According to rev-vdW-DF2, CH$_3$ adsorbed on the I-precovered (5.2 nm⁻²), Al/Sc-terminated Al$_3$Sc(111) surface (simulation cell of 1.16 nm² in the surface plane) has a net Bader charge of the adsorbate of -0.75 e, a Δφ on adsorption of 0.09 eV and a largest harmonic frequency of the adsorbed species of 3007 cm⁻¹.

At the DD-r2SCAN level, osmium substituting for titanium in rutile TiO$_2$ (P4$_2$/mnm) (spin state with total moment 0 μB for defect charge +4 and 1 μB for defect charge +3) (remark: an unsure charge correction; depends on the cell's size; such values missed their lab check) shows a photon energy of vertical emission on electron capture at charge +4, if radiative of 1.93 eV.

At the hybrid DFT (HSE06) level, a defect pair of indium on a lattice site and carbon on a lattice site in Ge (at the measured lattice, charge -1, C3v symmetry, local vibrational mode: the highest of 2, 2-fold degenerate) shows a harmonic mode frequency ω (64-site supercell, Brillouin zone sampled at one point) of 552 cm⁻¹.

According to PBEsol at r2SCAN's lattice, interstitial H in Cu2O (Pn-3m) (charge +1, Cs symmetry, local vibrational mode: the highest of 6 found about its light atoms, mainly a stretch of O-H) (remark: the structure may be metastable in r2SCAN) has an ω$_{harm}$ of 3309 cm⁻¹.

At the DFT (r2SCAN) level, a Zn atom (bonded to 4 O at 1.93 to 2.03 Å) in a-InGaZnO (In:Ga:Zn = 2:1:3) (melt-quench model no. 5, without defects) (remark: such values missed their lab check; a learned potential made the glass) shows a ⁶⁷Zn NMR quadrupolar coupling parameter C_Q of 15.3 MHz and an electric field gradient asymmetry parameter of 0.65.

At the ωB97M-V/C-PCM//B3LYP-D4 level, the breaking of the Ge-O bond in a cluster model of SiGe, GeH(SiH$_3$)$_2$-OH, on reaction with HCl in the aqueous phase (3 additional explicit water molecules, 1 M preassociated etchant, associative pathway) (remark: this method missed its lab check) shows a G$_{rel}$ of the reactant complex (RC) at 25 °C, with the infinitely separated reactants set to zero of 5.9 kJ mol⁻¹, a G(TS1) − ΣG(isolated reactants) at 25 °C (Ge–Cl bond formation and 2 H transfers) of 15.8 kJ mol⁻¹, a ΔG(separated reactants → intermediate adduct) at 25 °C of -22.9 kJ mol⁻¹ and a ΔG of the product complex vs. separated reactants (25 °C) of -21.0 kJ mol⁻¹.

At the CCSD(T)//ωB97X-D3(BJ) level, the gas-phase protolysis Si(CH3)3(N(CH3)2) + CH3SH → Si(CH3)2(N(CH3)2)(SCH3) + CH4 shows an enthalpy change of the reaction at 298 K of -73.2 kJ mol⁻¹.

According to ωB97X-D3(BJ), the gas-phase abstraction Rh(CH3NC(CH3)NCH3)(CO)$_2$ + Cl → Rh(CH$_3$NC(CH$_3$)NCH$_2$)(CO)$_2$ + HCl (Me-amd: N,N'-dimethylacetamidinate) has a molar reaction entropy Δ$_r$S at T = 298 K and p = 1 bar of 15.2 J/(mol K) and a zero-point energy correction to the reaction enthalpy of -14.7 kJ mol⁻¹.

According to rev-vdW-DF2//r2SCAN+rVV10, the etch step *CoF + *F → CoF2(g) (the Co is an adatom, and takes F from the terrace) on Co(0001) bearing 10.7 terrace F per nm² (lateral cell area of 0.84 nm²) (remark: not checked against measurements) has a reaction energy with the adsorbed products as the final state of -0.36 eV and an energy of reaction forming the adsorbed product, lowest-energy structure found of -0.75 eV.

According to r2SCAN+rVV10, the ligand transfer F* + GaCl3 → Cl* + GaFCl2, which hands Cl to a top Hf atom (originally bonded to 5 F and 1 O) on amorphous HfO$_2$ (6.7 F nm⁻²) (lateral cell area of 1.19 nm²) (remark: one patch of a glass that a learned potential made; the surface is metastable, as it has a lower form) has a q$_{Bader}$(Hf, reacting atom) at the TS of 2.78 e, a q$_{Bader}$(F, reacting atom) at the TS of -0.76 e, a q$_{Bader}$(Ga, reacting atom) at the TS of 1.86 e and a q$_{Bader}$(Cl, reacting atom) at the TS of -0.68 e.

According to harmonic transition-state theory on RPBE//rev-vdW-DF2, N,N'-dimethylacetamidinate (Me-amd) dissociation Al(Me-amd)(CH$_3$)$_2$* → Al(CH$_3$)$_2$* + Me-amd* on Al/Ru-terminated RuAl(110) (Me-amd: N,N'-dimethylacetamidinate) (remark: further bonds break past the saddle) has a log10(k$_1$/s⁻¹), forward step, T = 200 °C of 12.6, a log10(k$_1$/s⁻¹), forward step, T = 300 °C of 12.6, a log10(k$_1$/s⁻¹), forward step, T = 400 °C of 12.7, a log10 of the reverse rate coefficient in s⁻¹ per surface site at 300 °C, for unit coverages of the reacting species of 6.1 and a log10 of the reactive sticking probability at 300 °C of -9.4.

At the rev-vdW-DF2 level, gaseous AgBrC5F6N2, the monomer of Ag3(C5BrF6N2)3 (C5BrF6N2 has SMILES FC(F)(F)c1n[n-]c(C(F)(F)F)c1Br) (from the crystal with space group Pbca, 8 formula units per primitive cell) shows a μ of 7.76 D.

According to r2SCAN+rVV10//rev-vdW-DF2, MoHCp(CO)3 adsorbed on Mo(110) precovered with 11.4 H per nm² (1.75 nm² cell) (remark: the same calculation in rev-vdW-DF2 missed its lab check on clean surfaces; it may split as it lands; an adsorbed state may be short-lived) has a change in adsorption energy relative to the clean surface (positive = weaker binding) of 0.88 eV.

According to DFT (r2SCAN), Cu diffusion along the Σ5 (001) twist GB in fcc Al (remark: this method missed its lab check) has an energy change on segregation from the lowest-energy site in bulk Al (negative if energetically favourable) of -0.28 eV.

At the DD-RSH-CAM level, lead substituting for zinc in cubic ordered Mg$_{0.125}$Zn$_{0.875}$Se (F-43m) (ordered alloy, Wyckoff position 4b, coordinated by 4 Se at an average distance of 2.47 Å) (remark: a further charge may be stable) shows an upper limit of the stable charge-state range of 2 e and a lowest stable net charge of 0.00 e.

According to DFT (r2SCAN), a Si dangling bond (backed by two Si and one Ge) with added F near the interface of nitrided SiO2 on Si0.75Ge0.25(110) strained to Si (0.7 Å from interface 1 on the Si$_{0.75}$Ge$_{0.25}$ side) (remark: one site in one model; the site was built around H, so may be tight; a lower structure may be missing; not checked against measurements) has a binding energy of F referenced to interstitial F (9.4 Å into Si$_{0.75}$Ge$_{0.25}$), Fermi energy at the VBM of Si$_{0.75}$Ge$_{0.25}$, positive = bound of 2.87 eV, a F binding energy, interstitial reference 9.4 Å into the Si$_{0.75}$Ge$_{0.25}$ (positive = bound), E$_F$ at the Si$_{0.75}$Ge$_{0.25}$ midgap of 3.14 eV and a fluorine binding energy (> 0 if bound) relative to the interstitial 9.4 Å within Si$_{0.75}$Ge$_{0.25}$, E$_F$ at the CBM of Si$_{0.75}$Ge$_{0.25}$ of 2.78 eV.

At the PBEsol + harmonic transition-state theory on rescaled r2SCAN geometries and vibrations level, $\mathrm{F_{i}}$ migration in trigonal Nb$_2$N (P-31m) (transport along [001], the axis of lowest mobility) (remark: not checked against measurements; the barrier for three-dimensional diffusion is at rougher settings; one hop wasn't confirmed by a DFT saddle, so a barrier may be higher) shows a log₁₀ D (D in m²/s) at 100 °C of -24.9, a log₁₀ D (D in m²/s) at 400 °C of -16.8, a log₁₀ D (D in m²/s) at 800 °C of -13.0, an Arrhenius activation energy E$_a$ of diffusion at 400 °C of 1.34 eV and a log₁₀ of the diffusivity prefactor in m²/s at 400 °C of -6.7.

According to r2SCAN+rVV10, the band of the O-H stretch of OH bonded to Si (2 modes per cell) at the reacting site before the step O-H* + O-Ru(C5H5)* → (O)2Ru* + CpH (earlier: RuCp2 binds at O-H and loses Cp as CpH) on amorphous SiO$_2$ with a surface OH density of 4.1 nm⁻² (lateral cell size 1.5 nm²) (remark: such values missed their lab check in r2SCAN+rVV10; one small patch, and a learned potential made the glass) has an intensity-weighted centroid of the harmonic frequencies of 3841 cm⁻¹, an anharmonic vibrational frequency in the Morse approximation of 3655 cm⁻¹ and a harmonic wavenumber after deuteration (H → D) of 2797 cm⁻¹.

At the DFT (r2SCAN) level, carbon grain boundary diffusion in fcc iridium at the Σ9 (114)[1-10] symmetric tilt GB (remark: this method missed its lab check) shows an energy change on segregation from the lowest-energy site in bulk Ir (negative if energetically favourable) of -1.83 eV.

According to DFT (r2SCAN), Mn replacing Co at the Σ5 (310) symmetric tilt boundary about [001] in fluorite-structured CoSi$_2$ (one impurity atom per 0.89 nm²) (remark: not checked against measurements; the host has moments that may be an artifact; the fracture surfaces are metastable) has a Rice-Wang embrittlement energy per solute atom, signed negative for embrittlers and positive for cohesion enhancers, solute at its lowest-energy site on either fracture surface of -0.34 eV, a Δ(2γ_int), solute at its most stable site on either fracture surface of -0.06 J/m² and a free-surface segregation energy ΔE$_{seg}$^FS in CoSi$_2$, relative to the solute on a substitutional bulk site, for the most stable site on either fracture surface (negative = segregation favored) of -1.84 eV.

According to DFT (r2SCAN), orthorhombic TiSi$_2$ (Cmcm) (C49 phase (a < c < b setting), uniaxial tensile stress along [001], all other stress components relaxed) has a transverse strain along [100] at 1% tensile strain of -0.3 %, a transverse strain along [100] at 2.5% tensile strain of -0.7 %, a transverse strain along [100] at 5% tensile strain of -1.3 %, a transverse strain along [100] at 7.5% tensile strain of -2.0 %, a transverse strain along [100] at 10% tensile strain of -2.7 % and a transverse strain along [100] at 12.5% tensile strain of -3.3 %.

At the transition-state theory with Eckart tunneling on ωB97M-V//ωB97X-D3(BJ) (ωB97X-V for some structures) level, the gas-phase oxidative addition MoBr4 + CH3CH2I → Mo(C2H5)Br4I (remark: this method missed its lab check on rates; spin-contaminated; needs a change of spin, so may be far slower; may be far slower at low pressure; a path in another spin may be far faster; backside and radical paths weren't searched) shows a log10 of the fraction of collisions leading to reaction at 100 °C (singlet path, high-pressure limit) of -31.5, a log10 of the fraction of collisions leading to reaction at 200 °C (singlet path, high-pressure limit) of -26.0, a log10 of the fraction of collisions leading to reaction at 300 °C (singlet path, high-pressure limit) of -22.4 and a log10 of the fraction of collisions leading to reaction at 400 °C (singlet path, high-pressure limit) of -19.8.

According to DFT (r2SCAN), an O atom (bonded to 2 In, 1 Ga and 1 Zn at 1.80 to 2.26 Å) in amorphous In-Ga-Zn oxide (In:Ga:Zn = 3:1:1) (defect-free, quenched sample 5) (remark: such values missed their lab check; a learned potential made the glass) has a ¹⁷O quadrupolar coupling constant C_Q of -2.25 MHz and an electric field gradient asymmetry parameter of 0.57.

According to DD-r2SCAN, a defect pair of hydrogen in an interstitial position and lanthanum substituting for zirconium in monoclinic ZrO$_2$ (ground-state configuration in each charge state) (remark: not checked against measurements) has a transition level (0/-2) above E$_v$ of 4.50 eV, a dε(0/-2)/dP, referenced to the VBM of -2 meV/GPa and a pressure coefficient of E$_C$ − ε(0/-2) of 4 meV/GPa.